Simulation summary

According to r2SCAN, Al3Nd7LiNaO16 [Cm, no. 8] (remark: 4f moments left out) has a magnetic moment per atom of 0.00 μB/atom. At the r2SCAN+rVV10 level, TiSb2O8H2 [C2/m, no. 12] shows a magnetic moment per atom of 0.00 μB/atom.